{"formula": "CsNa4CuO2Se", "sg": "P4/mmm, no. 123", "xc": "r2SCAN+D3(BJ)", "remark": "without LO-TO splitting", "top zone-centre optical mode [cm-1]": 670}
{"formula": "CdGaAsS", "sg": "R3m, no. 160", "xc": "LDA", "remark": "without LO-TO splitting", "top zone-centre optical mode [cm-1]": 322}